LAK on r²SCAN geometries gives a Zn atom (bonded to 4 O; 3.41 Å from the defect) at interstitial H (charge -1; as H on metal; nearest metals Ga at 1.6 Å, Zn at 2.0 Å, Ga at 2.7 Å, Ga at 2.8 Å and Zn at 3.0 Å) in amorphous InGaZnO4 cooled from the melt at 3 K/ps (remark: such values missed their lab check; a learned potential made the glass; usually not the lowest form at this charge; the sign means little, as η is near 1) a quadrupole coupling C_Q of ⁶⁷Zn of -32.5 MHz.